formula; case; theory; remark; nuclear quadrupole interaction constant C_Q(¹¹⁵In) [MHz]; asymmetry parameter of the nuclear quadrupole interaction
amorphous InGaZnO4 of low density (5.53 g/cm³); "In atom (with a share of the trapped electrons; neighbours O at 2.15, 2.22, 2.32 and 2.33 Å; nearest metal In at 2.92 Å; 2.92 Å from the defect) at interstitial H (charge -1; as a hydroxyl; nearest metals In at 2.5 Å, In at 2.7 Å, Zn at 2.7 Å, In at 2.7 Å and In at 2.9 Å)"; r²SCAN; "such values missed their lab check, which had only other elements; a learned potential made the glass; metals trap two of the electrons, and in HSE06 such forms are almost never as stable as charge +1; includes a lasting rearrangement of the glass"; -268; 0.25